First-principles data

Calculations on Ga5Al2N5AsP [Cm] with GGA-PBEsol yield a formation energy of -0.52 eV/atom.

Calculations on Be₂SnSiAs₄ [No. 82] with HSE06 hybrid DFT yield a formation energy of -0.28 eV/atom.

With r2SCAN meta-GGA, we obtain for Pb5SSe4 [I4/m] a formation energy of -0.68 eV/atom.

With N12, we obtain for the platinum aluminum silicide PtAl₄Si [No. 166] (remark: doubtful: it includes the strain energy of another functional's geometry) a formation energy of -0.39 eV/atom.

With SOGGA, we obtain for Sc6GeTe5 [C2/m] (remark: doubtful: it includes the strain energy of another functional's geometry) a formation energy of -1.15 eV/atom.

With rMS-RPBEl, we obtain for the hafnium titanium telluride Hf₂TiTe₆ [No. 148] (remark: doubtful: it includes the strain energy of another functional's geometry) a formation energy of -0.78 eV/atom.

Calculations on SrCuCrS3 [P21/m] with HSE06 hybrid DFT yield a formation energy of -1.29 eV/atom.

Calculations on BaMgPt2In [I-4m2] with PET-OMat-S (machine-learned potential) yield a formation energy of -0.74 eV/atom.